Formula & Space group & Case & Functional & Remark & Result & experiment \\
\hline
Ga2Al4N5P & P3m1 & neutral phosphorus-on-aluminum antisite (PAl) (site 4 of 4), 36-atom cell & hybrid DFT (HSE06) & - & N(E) within ~0.4 eV of EF 0.029 states/eV per atom & - \\
Pt9Pd2Zn & P4/mmm & - & DFT (r2SCAN) & - & a 3.903 angstrom; c-axis lattice parameter 11.84 angstrom & - \\
YCr2O6 & P-31m & substitutional titanium on the chromium site (TiCr), 1 in 6 & vdW-DF & - & N(E) within ~0.4 eV of EF 0.402 states/eV per atom; spin polarization near the Fermi level 99.95 %; M_tot per cell 7 μB; largest single-site spin moment (m_max) 1.497 μB & - \\
CaCu4In8 & C2/m & neutral calcium-on-indium antisite (CaIn) (10-fold site), 26-atom cell, from the pure elements & DFT (PBEsol) & - & formation energy E_f -0.45 eV & - \\
TaNb4Se2S2 & C2/m & neutral tantalum-on-selenium antisite (TaSe), 27-atom cell, from the pure elements & PET-OMat-S (machine-learned potential) & - & formation energy E_f 3.54 eV & - \\
YPo & Fm-3m & (001) surface, 9.4 Å film & PET-MAD-S 1.6 (machine-learned potential) & - & E_surf 0.25 J/m² & - \\
In2PbGeTe2 & Cm & - & r2SCAN+D3(BJ) & - & density 6.126 g/cm3; mean NN distance 2.751 angstrom; average nearest-neighbor distance around Ge (CN = 4) 2.678 angstrom; average nearest-neighbor distance around Pb (CN = 4) 2.742 angstrom & - \\
Be2ZnSe3 (010) surface & Cc & 11.3 Å film & DFT-LDA & - & E_vac − E_VBM 6.01 eV & - \\
MnAuCuAl & F-43m & neutral gold-on-manganese antisite (AuMn), 32-atom cell, from the pure elements & MACE-MPA-0 (machine-learned potential) & - & formation energy E_f 0.25 eV & - \\
NaSrLaBr6 & P3 & neutral lanthanum interstitial (La_i), 27-atom cell, from the pure elements & hybrid DFT (HSE06) & doubtful: it includes the strain energy of another functional's geometry & formation energy E_f 2.35 eV & - \\
Cs2Ni3S4 & Fmmm & (110) surface, 5.0 Å film & HISS & doubtful: the cells may differ in a second way, such as a distortion that only some of them made, so their differences needn't come from the stated change & E_vac − E_VBM 3.68 eV & - \\
trirutile ZnTa2O6 & - & substitutional hafnium on the tantalum site (HfTa), 1 in 8 & WC & - & theoretical widest band gap in the vicinity of the Fermi level 2.984 eV; theoretical energy of the lowest unoccupied state relative to the highest occupied state 0.000 eV & undoped ZnTa2O6 (Pbcn): band gap = 4.36 eV \\